LDA predicts that wurtzite HgS (started as wurtzite) has a G_Hill of 16.82 GPa, an E_VRH of 47.26 GPa, an elastic stiffness c33 of 99.42 GPa, an elastic stiffness c44 of 14.20 GPa, a total energy with respect to the P63mc structure (form 1) of -5.59 meV per atom and a polycrystalline shear wave velocity of 1.453 km/s. In experiments on HgS (cinnabar, P3121), the transverse speed of sound is 1.27 km/s.